DFT results

ordered Ag₂In₀.₅Ga₀.₅ in C2/m ((2,2) superlattice) was studied in DFT-r2SCAN, where its average bond length from In to its 12 closest atoms equals 2.962 Å and its average bond length from Ga to its 12 closest atoms equals 2.925 Å.